We ran transition-state theory on r2SCAN+rVV10 (no better than guessing on published processes) on the initial uptake of HfCl4 with no inhibitor on Si0.5Ge0.5(100)-(2×1), with one H on each dimer atom versus amorphous SiO2 with 4.1 OH per nm² (precursor at 10 Pa) (remark: this method missed its lab check on sticking probabilities; first steps on ideal surfaces, not a film's selectivity; one patch of a glass that a learned potential made; the limits are for a further step that takes 1 s or no time; the slab has a lower form; this approach missed its lab check on selectivity) and found that its lower bound on log10 of the ratio of the uptake rate on H-terminated SiGe to that on SiO2 at 150 °C is -15.5, its lower bound on log10 of the ratio of the uptake rate on H-terminated SiGe to that on SiO2 at 250 °C is -13.2, its lower bound on log10 of the ratio of the uptake rate on H-terminated SiGe to that on SiO2 at 350 °C is -11.5, its upper bound on log10 of the uptake rate ratio of H-terminated SiGe to SiO2 at 150 °C is -12.9, its upper bound on log10 of the uptake rate ratio of H-terminated SiGe to SiO2 at 250 °C is -11.3 and its upper bound on log10 of the uptake rate ratio of H-terminated SiGe to SiO2 at 350 °C is -10.1.